When C20H10N2 (P-1) (at 4 GPa) is calculated with PET-OMat-S+D3(BJ) (machine-learned potential) (remark: without LO-TO splitting), the highest optical phonon frequency at Γ is 3208 cm^-1. We ran r2SCAN on CGeSi3 (C2/m) (at 4 GPa) and found that its density of electronic states g(E) within roughly 0.2 eV on either side of the Fermi level is 0.106 states/eV per atom. When Al4NP2As (P3m1, trigonal) (pressure: 7.5 GPa) is calculated with r2SCAN, the volume is 17 Å³ per atom. When Ti5Mo4 (P-3m1) is calculated with r2SCAN+SOC, the density of electronic states g(E) within roughly 0.2 eV on either side of the Fermi level is 1.090 states/eV per atom. We ran r2SCAN+rVV10 on ReTe2Cl12 (P-1, triclinic) (uniaxially strained by +1.2% along [001]) and found that its computed band gap is 1.4 eV. When NiSbSn (R-3m, rhombohedral) is calculated with PBEsol, the density of electronic states g(E) within roughly 0.2 eV on either side of the Fermi level is 0.519 states/eV per atom. When Cs2FeBrF6 (I4/mmm, tetragonal) (opposite spins on successive (110) layers) is calculated with r2SCAN, the highest spin moment of any atom is 4.217 μ_B and the ΔE relative to the FM-initialized calculation is 0.02 meV per Fe atom. We ran r2SCAN on Nb4Ni3PtSi8 (I-42m, tetragonal) and found that its volume is 14 Å³ per atom. When Mg2BeCd3Se6 (P3m1) is calculated with PBEsol, the m_e* is 0.12 m_0. We ran HSE06 on YLuZr6Cu4 (I4mm, tetragonal) and found that its formation energy per atom is -0.1 eV/atom. When HfPdFeGa (I-4m2) (+3.6% shear strain between [001] and [110]) is calculated with MGGAC, the magnetic moment is 0.0 μ_B/atom. We ran PBEsol on Co2Ni3Pd3 (P2/m, monoclinic) (uniaxially strained by -1% along [010]) and found that its magnetic moment is 0.8 μ_B/atom.